Zn in place of one Ru atom 4.2 Å below the Al/Ru-terminated RuAl(110) surface
functional: rev-vdW-DF2
remark: this method missed its lab check on pure metals
substitutional formation energy E_form (Zn supplied by solid zinc, Ru removed to solid ruthenium): 0.56 eV

bare ZnO(10-10) in the wurtzite structure, ordered monolayer of the phosphonic acid C11H26NO3P (R-PO(OH)2 → RPO3H* + H*, R = 11-aminoundecyl, H* on a surface anion)
functional: rev-vdW-DF2
remark: not checked against measurements; a small difference, which magnifies errors; at one density or more, a proton has passed between the heads, so the equation gives their average form
grafting energy per additional molecule between grafting densities of 2.98 and 3.98 nm⁻² (negative = favourable): -3.0 eV

monoclinic HfO2 [P21/c], Ba on Hf's site next to Ta on Hf's site, net spin 1 μB at charge -2 and 2 μB at charge -3
functional: HISS
remark: the spin is unsure; the pair isn't bound at some charges; the host also self-traps holes; such values missed their lab check
0 K emission peak width (FWHM) for capture of a VBM hole by the -3 charge state: 0.53 eV

Al(CH3CH(CH2)CH3) adsorbed on Al/Cu-terminated θ-CuAl2(101)
functional: rev-vdW-DF2
minimum bond length from adsorbed-species aluminum to surface copper: 2.52 Å
shortest bond between an Al atom of the adsorbate and an Al atom of the surface: 2.75 Å
d(Al–C) in the adsorbate: 1.99 Å
d_C–C of the adsorbed species: 1.53 Å

α-cristobalite SiO₂(101) slab terminated by 4.9 single Si–OH groups per nm² of surface, etch step (*O)SiF3 + ClF3(g) → *OClF2 + SiF4(g) (ClF3 breaking the last Si-O back bond; once the site has reacted with 2 HF), 1.63 nm² slab model
functional: r²SCAN+rVV10
product O-Cl bond length (new bond): 1.79 Å

C [Fd-3m], O on C's site next to Sn on C's site, charge +1, spin 1/2, about Cs symmetry, nucleus: C with 4 C at 1.49 to 1.55 Å, 1.49 Å from the atom with the most spin, mean of 2 alike
functional: r²SCAN on HSE06 geometries
remark: in a test radical the isotropic part was over 25% off the all-electron value
isotropic ¹³C hyperfine coupling constant: -23.8 MHz
anisotropic ¹³C HFC A_aniso (A∥ = A_iso + 2A_aniso): 2.02 MHz

near-interfacial V_O defect with one S atom added, a-HfO₂ on a-In₂O₃, 1.0 Å deep in a-HfO₂, measured from interface 1
functional: TASK
remark: one site in one model; a metastable level in HSE06; its depth differs with its charge; the same calculation in HSE06 missed its lab check
+4/+3 CTL referenced to the VBM of amorphous In₂O₃: 0.74 eV

reaction CN* → C* + N* on Si-terminated HfSi(210) (axes b < c < a)
functional: harmonic transition-state theory on RPBE//rev-vdW-DF2
remark: the surface itself rearranges
base-10 logarithm of the forward reaction rate constant in s⁻¹ at 200 °C: 3.2
base-10 logarithm of the forward reaction rate constant in s⁻¹ at 300 °C: 4.9
base-10 logarithm of the forward reaction rate constant in s⁻¹ at 400 °C: 6.2
log10 of the reverse rate constant in s⁻¹ at 300 °C, per site at unit coverages: 4.4